| Compound | Symmetry | Method | Free-carrier plasma energy [eV] |
|---|---|---|---|
| MgTaN2 | P63/mmc | r²SCAN, from the optical spectrum | 2.66 |
| Hg₂InNbF₆ | P3̄1m, #162 | r²SCAN+rVV10, from the optical spectrum | 4.22 |